Formula	Space group	Case	Method	Remark	Result
Si	-	Au–Mn complex (Au_Si–Mn_i), charge +1, spin 3/2, about C3v symmetry, nucleus: Si with 3 Si at 2.35 to 2.37 Å, 1 Au at 2.50 Å and 1 Mn at 2.72 Å, 2.72 Å from the atom with the most spin, mean of 3 alike	hybrid DFT (HSE06)	may be spin-contaminated; sensitive to the k-mesh	Voronoi spin population of the atom -0.182 electrons; atomic s spin population ρs (PAW sphere) -0.010 electrons; p-orbital spin population in the atom's PAW sphere -0.074 electrons
zinc-blende GaAs	F-43m	Be on Ga's site next to a vacancy of As, charge +1, spin 1/2, about Cs symmetry, nucleus: Ga with 3 As at 2.40 to 2.41 Å, 4.22 Å from the atom with the most spin, mean of 2 alike	PBEsol on HSE06 geometries	this charge is never the stable one	Voronoi spin population of the atom 0.104 electrons